DFT-PBEsol run on TiCrO2 (P-3m1, no. 164) (remark: doubtful: it includes the strain energy of another functional's geometry) finished: ΔEf = -1.72 eV atom⁻¹
PET-MAD-S 1.6 (machine-learned potential) run on GeF2 (P2_12_12_1, no. 19) (remark: doubtful: it includes the strain energy of another functional's geometry) finished: ΔEf = -2.18 eV atom⁻¹; vs lab value: formation enthalpy = -157.3 kcal/mol, or -2.274 eV/atom (single crystal, 298 K, fluorine bomb calorimetry)